Crystal  Symmetry  System  Method  Remark  Result
silicon substituting for gallium near the interface of amorphous HfO2 on amorphous InGaZnO4  -  2.8 Å from interface 1 on the amorphous InGaZnO4 side  TASK  one site in one model; shallow levels aren't counted  thermodynamically stable charge state for all Fermi levels in the gap of amorphous InGaZnO4 1 e
the aqueous oxidation of the Si-Si bond of Si(OH)3-SiH3 (a cluster model of silicon) by peracetic acid  -  3 further explicit waters, etchant at 1 mol/L, multistep oxidation  LC-ωPBE-D3(BJ)/SMD//B3LYP-D4  this method missed its lab check  G(reactant complex) − G(separated reactants) at 25 °C 15.6 kJ mol⁻¹; G_rel of the 1st TS (forming Si–O bond, 25 °C, zero at separated reactants) 86.6 kJ mol⁻¹; free energy ΔG of the reaction intermediate referenced to infinitely separated reactants (adduct, 25 °C) 68.6 kJ mol⁻¹; ΔG‡ of TS2 measured from the separated reactants at 25 °C (Si–O formation with Si–Si and O–O scission) 92.2 kJ mol⁻¹; Gibbs energy ΔG of the post-reactive complex relative to the reactants at infinite separation (25 °C) -529.5 kJ mol⁻¹
amorphous form of InGaZnO4  -  Ga atom (bonded to 4 O; 2.58 Å from the defect) at interstitial H (charge +1; as a hydroxyl; nearest metals In at 2.3 Å, Ga at 2.4 Å, In at 2.5 Å, Ga at 2.6 Å and Ga at 2.9 Å)  r²SCAN  not checked against measurements; a learned potential made the glass; without the cell's charged background, about 0.2 eV higher per unit of positive charge; with the core hole its sign may differ  initial-state Ga 1s core-level shift (CLS) from the mean Ga binding energy in the defect-free film 0.26 eV; defect-induced initial-state shift in the Ga 1s binding energy of the same atom 0.18 eV
Cu  #225  relaxed (111)[11-2] shear, constant hydrostatic P = 4 GPa, stress and strain measured from the pressurized state  r²SCAN  -  shear force per unit deformed area at 15.8% shear strain 2.43 GPa; shear force per unit deformed area at 17.5% shear strain 2.31 GPa